First-principles data

We ran PBE0@PBE on a sheet of ZnSnS2 (R3m) (4 layers) (remark: doubtful) and found that its electron affinity is 3.87 eV.
When a sheet of beta-GaSe (P63/mmc) (3 layers) is calculated with r2SCAN+D3(BJ), the electron affinity is 3.71 eV. When GaSe (phase not stated) is measured, the electron affinity is 3.35 eV.